[LAK on r2SCAN geometries] amorphous oxide with a metal composition of In:Ga:Zn = 2:2:1, In atom (bonded to 6 O; to 5 O without the defect; 2.70 Å from the defect) at interstitial H (charge +1; as a hydroxyl; nearest metals Ga at 2.4 Å, Zn at 2.6 Å, In at 2.7 Å, Ga at 2.8 Å and In at 2.9 Å) (remark: such values missed their lab check, which had only other elements; a learned potential made the glass): ¹¹⁵In quadrupole coupling C_Q (eQV_zz/h) = -361 MHz
[r2SCAN ΔSCF on r2SCAN+rVV10 geometries] amorphous SiO2 with 4.1 Si-CH3 per nm², Zr atom (in a molecule with no bond to the surface; bonded to 4 N) of intact adsorbed Zr(NEtMe)4, coverage 0.69 per nm² (remark: its lab check passed, but had no case like this; one small patch, and a learned potential made the glass; its calibration, in a metal, may not carry over; less sure for a transition metal in a compound): binding energy Eb of the zirconium 3d5/2 level with respect to the vacuum level of the surface without adsorbates (calibrated to one measured line) = 184.51 eV
[optB88-vdW//r2SCAN+rVV10] H-passivated Si(100)-2×1 with each dimer atom bonded to one H, reaction MoCl5 → MoCl5* (in which the surface's Si-Si bond parts), cell footprint 1.18 nm² (remark: r2SCAN+rVV10 missed its lab check on barriers; a spin crossing wasn't calculated; a structure isn't fully relaxed; other bonds change too): activation energy from the adsorbed state = 1.02 eV, energy of the transition state with respect to the separated reactants = 0.13 eV
[B2GP-PLYP-D3(BJ)//ωB97X-D3(BJ)] PtBr⁻ formation through loss of neutral CO in DEA to gaseous PtBr(CO) (remark: not checked against measurements; includes a large, rough spin-orbit shift): reaction threshold energy from thermochemistry at 0 K = 0.32 eV
[optB88-vdW//r2SCAN+rVV10] native copper oxide modeled as Cu2O(100) with 5.6 bridging OH nm⁻², reaction C5H7O2* + H2 → Hacac + H* at a full inhibitor layer of acetylacetone (enol) (bound by Hacac + OH* → C5H7O2* + H2O; 2.8 per nm²), cell footprint 1.43 nm² (remark: r2SCAN+rVV10 missed its lab check on layers' densities and losses): reaction energy from the separated reactants to the adsorbed products = -0.05 eV, reaction energy to the fully separated products, referenced to the separated reactants = 0.70 eV, energy of desorption of the volatile product = 0.75 eV
[DD-PBE0] H at an interstitial site in amorphous In-Ga oxide (In:Ga = 1:2 at. ratio), realization no. 5 of the 180-atom cell, electron chemical potential at the CBM, atomic reference ½H2 (remark: a learned potential made the glass; not checked against measurements): E_f at the most stable site (q = +1) = -0.34 eV, lowest formation energy over sites at charge -1, considering only hydride configurations at -1 = 0.14 eV
[r2SCAN] Cl on O's site in amorphous In-Zn oxide (In:Zn = 5:1), charge +1, as a chloride ion, with Cl bonded to Zn at 2.25 Å, In at 2.53 Å, In at 2.72 Å, Zn at 2.73 Å (remark: a learned potential made the glass): highest harmonic LVM wavenumber of the defect in a rigid host = 298 cm^-1, net Bader charge of that chlorine atom = -0.64 e
[rev-vdW-DF2] W(NtBu)2(NMe2)2 adsorbed on Ru(0001), with a quarter layer of O in hcp hollows (2×2), non-dissociative adsorption, θ = 0.57 nm⁻² (remark: not checked against measurements): adsorption energy, defined as E(adsorbate/surface) − E(surface) − E(free adsorbate) = -2.59 eV
[r2SCAN-D4//ωB97X-D3(BJ)] the gas-phase ion-pair formation e⁻ + HfFCl2 → HfCl2⁺ + F⁻ + e⁻ (remark: not checked against measurements): reaction threshold energy from thermochemistry at 0 K = 11.08 eV
[CCSD(T)//ωB97X-D3(BJ)] TiF4 + SiH2 → Ti(SiH2F)F3 (insertion, gas phase) (remark: the same calculation in ωB97M-V missed its lab check on transition metals' reaction enthalpies): enthalpy of reaction at 298 K = -148.4 kJ mol⁻¹
[LAK on r2SCAN geometries] non-crystalline InGaZnO4, O atom (bonded to 1 In, 1 Ga and 2 Zn at 1.85 to 2.25 Å), pristine, quenched model 5 (remark: such values missed their lab check; a learned potential made the glass): ¹⁷O quadrupolar coupling constant C_Q = -2.39 MHz
[DD-PBE0 on HSE06 geometries] 4H-SiC (P63mc), F_C defect, 4H polytype, charge 0, spin 1/2, on the quasi-cubic site of C, about Cs symmetry, nucleus: Si with 3 C at 1.83 to 1.85 Å, with the most spin: spin density integrated over the atom's Voronoi cell = 0.353 electrons
[HSE06 on r2SCAN geometries] amorphous gallium-zinc oxide (1:2 Ga:Zn), O atom (neighbours Ga at 1.86 Å (which has 3 O), Zn at 1.98 Å (4 O), Zn at 2.08 Å (4 O), Zn at 2.17 Å (4 O); 3.55 Å from the defect) at an O vacancy holding one H (charge 0; as H on metal; the missing O was bonded to 4 Zn; nearest metals Zn at 1.7 Å, Zn at 2.0 Å, Zn at 2.3 Å, Zn at 2.7 Å and Zn at 3.2 Å) (remark: not checked against measurements; a learned potential made the glass; it may ionize in a larger cell; this form is never the stable one in HSE06): isotropic hyperfine interaction constant of the ¹⁷O nucleus = -54.0 MHz, smallest-magnitude principal component of the oxygen-17 hyperfine interaction = -41.5 MHz, principal value of A(¹⁷O) with the second-largest magnitude = -42.0 MHz, principal ¹⁷O hyperfine coupling constant of largest magnitude = -78.5 MHz
[ωB97M-V//ωB97X-D3(BJ)] product complex of the gas-phase reaction HF + Si(OH)3(Si(OH)3) → SiH(OH)3 + SiF(OH)3, singlet; second reactant: a molecular model of an oxygen vacancy, which is an Si-Si bond; surface modeled: silica (remark: not checked against measurements): relative enthalpy at 298 K (vs. separated reactants) = -222.2 kJ mol⁻¹
[rev-vdW-DF2] CH3CN* dissociation to CH3C* + N* at the (111) surface of iridium: stretched C-N bond length in the TS geometry (bond breaking) = 1.71 Å, TS imaginary mode frequency with a frozen slab (absolute value) = 488 cm^-1, Bader charge on the adsorbate in the transition state (net) = -0.73 e, zero-point energy correction to the forward activation energy = -0.07 eV
[r2SCAN+rVV10] amorphous SiO2 (OH/Si = 1/6, modeled as Si36O75H6), reaction Si-O + HCl → Si-Cl + H-O of one molecule with one Si-O bond, in the final state of the reaction at Si in 4-fold O coordination, cleaving a typical 1.59 Å bond to O that linked 2 Si at an angle of 172° (remark: the glass is a bond-switching model; the attacked bond doesn't fully break): net charge on the attacked Si by Bader partitioning = 3.22 e, AIM charge on the departing oxygen atom = -1.53 e, QTAIM charge of the molecule's Cl atom = -0.74 e, Bader charge q(H) of the transferred atom = 0.69 e